isolated V adatom on the clean (010) surface of NiSi (space group Pnma, shortest axis b)
functional: transition-state theory on RPBE with r2SCAN+rVV10's prefactor
remark: the same calculation in r2SCAN+rVV10 missed its lab check on barriers; the adatom is metastable, as it's lower once it enters or rearranges the surface; probably depends on the cell's size; functionals disagree on its spin; the thin slab distorts; the surface is metastable, as it has a lower form
adatom hop rate per path along the second-easiest diffusion direction at 25 °C: 5.2e-20 s⁻¹
adatom hop rate per path along the second-easiest diffusion direction at 100 °C: 1.6e-13 s⁻¹
adatom hop rate per path along the second-easiest diffusion direction at 250 °C: 3.8e-06 s⁻¹
adatom hop rate per path along the second-easiest diffusion direction at 400 °C: 0.047 s⁻¹